Computed values

Bi3Ca2In3 in Pmmm by r2SCAN+rVV10 -> EFG tensor eigenvalue Vzz for Ca 0.78 ×10²¹ V/m², calcium electric field gradient (EFG) asymmetry parameter 0.27, Ca quadrupolar coupling constant CQ (absolute value) 0.767 MHz, highest-frequency Ca NQR line 0.163 MHz
C18H15FO in Pc by r2SCAN+rVV10 -> EFG tensor eigenvalue Vzz for O -19.3 ×10²¹ V/m², oxygen electric field gradient (EFG) asymmetry parameter 0.90, O quadrupolar coupling constant CQ (absolute value) 12.0 MHz, highest-frequency O NQR line 3.22 MHz, EFG tensor eigenvalue Vzz for F 28.2 ×10²¹ V/m², fluorine electric field gradient (EFG) asymmetry parameter 0.02
InIr4Sc5 in P4/mmm by r²SCAN -> EFG tensor eigenvalue Vzz for In -9.77 ×10²¹ V/m², indium electric field gradient (EFG) asymmetry parameter 0.00, In quadrupolar coupling constant CQ (absolute value) 182 MHz, highest-frequency In NQR line 30.4 MHz
MgPd2Sb in P4/mmm by r²SCAN -> EFG tensor eigenvalue Vzz for Mg -1.26 ×10²¹ V/m², magnesium electric field gradient (EFG) asymmetry parameter 0.00, Mg quadrupolar coupling constant CQ (absolute value) 6.08 MHz, highest-frequency Mg NQR line 1.83 MHz, EFG tensor eigenvalue Vzz for Pd 4.86 ×10²¹ V/m², palladium electric field gradient (EFG) asymmetry parameter 0.36
CaF6Rh in R-3 by r²SCAN -> EFG tensor eigenvalue Vzz for F 16.8 ×10²¹ V/m², fluorine electric field gradient (EFG) asymmetry parameter 0.20
CdIn2IrRb in P4/mmm by r²SCAN -> EFG tensor eigenvalue Vzz for In -44.2 ×10²¹ V/m², indium electric field gradient (EFG) asymmetry parameter 0.08, In quadrupolar coupling constant CQ (absolute value) 826 MHz, highest-frequency In NQR line 138 MHz
AgBaS4Te2 in I-42m by r2SCAN+rVV10 -> EFG tensor eigenvalue Vzz for Ag 0.72 ×10²¹ V/m², silver electric field gradient (EFG) asymmetry parameter 0.00, EFG tensor eigenvalue Vzz for Ba -3.63 ×10²¹ V/m², barium electric field gradient (EFG) asymmetry parameter 0.00, Ba quadrupolar coupling constant CQ (absolute value) 20.7 MHz, highest-frequency Ba NQR line 10.3 MHz
La8CoPt2 in C2/m by r²SCAN -> EFG tensor eigenvalue Vzz for Co -8.57 ×10²¹ V/m², cobalt electric field gradient (EFG) asymmetry parameter 0.51, Co quadrupolar coupling constant CQ (absolute value) 87.1 MHz, highest-frequency Co NQR line 18.2 MHz
cubic AlO3Pr by r²SCAN -> EFG tensor eigenvalue Vzz for Pr 0.00 ×10²¹ V/m², EFG tensor eigenvalue Vzz for Al 0.00 ×10²¹ V/m², EFG tensor eigenvalue Vzz for O 1.35 ×10²¹ V/m², oxygen electric field gradient (EFG) asymmetry parameter 0.00, O quadrupolar coupling constant CQ (absolute value) 0.834 MHz, highest-frequency O NQR line 0.250 MHz
La5Cu2Au in I4/mcm by r²SCAN -> EFG tensor eigenvalue Vzz for Cu 5.24 ×10²¹ V/m², copper electric field gradient (EFG) asymmetry parameter 0.33, Cu quadrupolar coupling constant CQ (absolute value) 27.9 MHz, highest-frequency Cu NQR line 14.2 MHz
BaMn2O5Sr in P4/mmm by r2SCAN+U -> EFG tensor eigenvalue Vzz for Ba 6.88 ×10²¹ V/m², barium electric field gradient (EFG) asymmetry parameter 0.00, Ba quadrupolar coupling constant CQ (absolute value) 39.3 MHz, highest-frequency Ba NQR line 19.6 MHz, EFG tensor eigenvalue Vzz for Sr -8.08 ×10²¹ V/m², strontium electric field gradient (EFG) asymmetry parameter 0.00
TcTiW in Cmcm by r²SCAN -> EFG tensor eigenvalue Vzz for Tc 2.07 ×10²¹ V/m², technetium electric field gradient (EFG) asymmetry parameter 0.84, Tc quadrupolar coupling constant CQ (absolute value) 6.47 MHz, highest-frequency Tc NQR line 1.01 MHz
α-As2BaZn2 by r²SCAN -> EFG tensor eigenvalue Vzz for Ba -4.59 ×10²¹ V/m², barium electric field gradient (EFG) asymmetry parameter 0.52, Ba quadrupolar coupling constant CQ (absolute value) 26.2 MHz, highest-frequency Ba NQR line 13.7 MHz
Fe2K4O5 in P21/c by r2SCAN+U -> EFG tensor eigenvalue Vzz for Fe -4.62 ×10²¹ V/m², iron electric field gradient (EFG) asymmetry parameter 0.78
Rb3Ta2AsS11 in Cc by r2SCAN+rVV10 -> EFG tensor eigenvalue Vzz for As -19.2 ×10²¹ V/m², arsenic electric field gradient (EFG) asymmetry parameter 0.42, As quadrupolar coupling constant CQ (absolute value) 145 MHz, highest-frequency As NQR line 74.4 MHz
C5H5CuN3O6 in C2/c by r2SCAN+rVV10 -> EFG tensor eigenvalue Vzz for Cu -14.0 ×10²¹ V/m², copper electric field gradient (EFG) asymmetry parameter 0.39, Cu quadrupolar coupling constant CQ (absolute value) 74.7 MHz, highest-frequency Cu NQR line 38.3 MHz
AlPt2ScSr in I-4m2 by r²SCAN -> EFG tensor eigenvalue Vzz for Sr 6.32 ×10²¹ V/m², strontium electric field gradient (EFG) asymmetry parameter 0.00, Sr quadrupolar coupling constant CQ (absolute value) 46.6 MHz, highest-frequency Sr NQR line 7.77 MHz, EFG tensor eigenvalue Vzz for Sc 2.98 ×10²¹ V/m², scandium electric field gradient (EFG) asymmetry parameter 0.00
GeHfRh2 in I4/mmm by r²SCAN -> EFG tensor eigenvalue Vzz for Ge 3.24 ×10²¹ V/m², germanium electric field gradient (EFG) asymmetry parameter 0.00, Ge quadrupolar coupling constant CQ (absolute value) 15.4 MHz, highest-frequency Ge NQR line 2.56 MHz
Ba4AlNbO8 in P21/c by r²SCAN -> EFG tensor eigenvalue Vzz for Al 1.61 ×10²¹ V/m², aluminum electric field gradient (EFG) asymmetry parameter 0.86, Al quadrupolar coupling constant CQ (absolute value) 5.70 MHz, highest-frequency Al NQR line 1.54 MHz, EFG tensor eigenvalue Vzz for Nb 3.36 ×10²¹ V/m², niobium electric field gradient (EFG) asymmetry parameter 0.64
Ga2Pt2RhSnY3 in Amm2 by r²SCAN -> EFG tensor eigenvalue Vzz for Rh 7.39 ×10²¹ V/m², rhodium electric field gradient (EFG) asymmetry parameter 0.67, EFG tensor eigenvalue Vzz for Ga 1.48 ×10²¹ V/m², gallium electric field gradient (EFG) asymmetry parameter 0.12, Ga quadrupolar coupling constant CQ (absolute value) 6.13 MHz, highest-frequency Ga NQR line 3.07 MHz
orthorhombic NbO3Sr by r²SCAN -> EFG tensor eigenvalue Vzz for Sr 3.21 ×10²¹ V/m², strontium electric field gradient (EFG) asymmetry parameter 0.57, Sr quadrupolar coupling constant CQ (absolute value) 23.6 MHz, highest-frequency Sr NQR line 3.83 MHz, EFG tensor eigenvalue Vzz for Nb -0.56 ×10²¹ V/m², niobium electric field gradient (EFG) asymmetry parameter 0.35
Ca8Pt2Zn in Cm by r²SCAN -> EFG tensor eigenvalue Vzz for Zn -2.27 ×10²¹ V/m², zinc electric field gradient (EFG) asymmetry parameter 0.80, Zn quadrupolar coupling constant CQ (absolute value) 6.70 MHz, highest-frequency Zn NQR line 1.83 MHz
Ca2IrO6Pt in C2/m by r²SCAN -> EFG tensor eigenvalue Vzz for Ca 1.02 ×10²¹ V/m², calcium electric field gradient (EFG) asymmetry parameter 0.70, Ca quadrupolar coupling constant CQ (absolute value) 1.01 MHz, highest-frequency Ca NQR line 0.205 MHz
IrLaSn2 in Cmcm by r²SCAN -> EFG tensor eigenvalue Vzz for La 7.82 ×10²¹ V/m², lanthanum electric field gradient (EFG) asymmetry parameter 0.21, La quadrupolar coupling constant CQ (absolute value) 38.9 MHz, highest-frequency La NQR line 8.31 MHz
AlCu2 in I4/mmm by r²SCAN -> EFG tensor eigenvalue Vzz for Cu -1.06 ×10²¹ V/m², copper electric field gradient (EFG) asymmetry parameter 0.00, Cu quadrupolar coupling constant CQ (absolute value) 5.62 MHz, highest-frequency Cu NQR line 2.81 MHz, EFG tensor eigenvalue Vzz for Al -0.56 ×10²¹ V/m², aluminum electric field gradient (EFG) asymmetry parameter 0.00
BaCuLuSSe2 in Cmcm by r²SCAN -> EFG tensor eigenvalue Vzz for Ba 2.86 ×10²¹ V/m², barium electric field gradient (EFG) asymmetry parameter 0.54, Ba quadrupolar coupling constant CQ (absolute value) 16.3 MHz, highest-frequency Ba NQR line 8.54 MHz, EFG tensor eigenvalue Vzz for Lu 2.63 ×10²¹ V/m², lutetium electric field gradient (EFG) asymmetry parameter 0.94
Cl8NpTl2Y in P2/m by r2SCAN+U -> EFG tensor eigenvalue Vzz for Tl 8.82 ×10²¹ V/m², thallium electric field gradient (EFG) asymmetry parameter 0.79, EFG tensor eigenvalue Vzz for Y -7.46 ×10²¹ V/m², yttrium electric field gradient (EFG) asymmetry parameter 0.68
Cl6HgRbY in P-31c by r2SCAN+rVV10 -> EFG tensor eigenvalue Vzz for Rb -0.69 ×10²¹ V/m², rubidium electric field gradient (EFG) asymmetry parameter 0.00, Rb quadrupolar coupling constant CQ (absolute value) 2.23 MHz, highest-frequency Rb NQR line 1.11 MHz, EFG tensor eigenvalue Vzz for Y -0.54 ×10²¹ V/m², yttrium electric field gradient (EFG) asymmetry parameter 0.00
I6IrV in P-31m by r2SCAN+U+rVV10 -> EFG tensor eigenvalue Vzz for V 6.12 ×10²¹ V/m², vanadium electric field gradient (EFG) asymmetry parameter 0.01, V quadrupolar coupling constant CQ (absolute value) 7.70 MHz, highest-frequency V NQR line 1.65 MHz, EFG tensor eigenvalue Vzz for I 58.0 ×10²¹ V/m², iodine electric field gradient (EFG) asymmetry parameter 0.96
Au4K2MgS4 in Ibam by r²SCAN -> EFG tensor eigenvalue Vzz for K 0.70 ×10²¹ V/m², potassium electric field gradient (EFG) asymmetry parameter 0.55, K quadrupolar coupling constant CQ (absolute value) 1.02 MHz, highest-frequency K NQR line 0.533 MHz, EFG tensor eigenvalue Vzz for Mg -1.26 ×10²¹ V/m², magnesium electric field gradient (EFG) asymmetry parameter 0.92
Cl3InKLi in P21/m by r2SCAN+rVV10 -> EFG tensor eigenvalue Vzz for K 0.74 ×10²¹ V/m², potassium electric field gradient (EFG) asymmetry parameter 0.87, K quadrupolar coupling constant CQ (absolute value) 1.08 MHz, highest-frequency K NQR line 0.602 MHz, EFG tensor eigenvalue Vzz for Li 0.064 ×10²¹ V/m², lithium electric field gradient (EFG) asymmetry parameter 0.47
B2F10HY in P21/m by r²SCAN -> EFG tensor eigenvalue Vzz for Y 7.70 ×10²¹ V/m², yttrium electric field gradient (EFG) asymmetry parameter 0.13, EFG tensor eigenvalue Vzz for H 3.16 ×10²¹ V/m², hydrogen electric field gradient (EFG) asymmetry parameter 0.03, H quadrupolar coupling constant CQ (absolute value) 0.219 MHz, highest-frequency H NQR line 0.166 MHz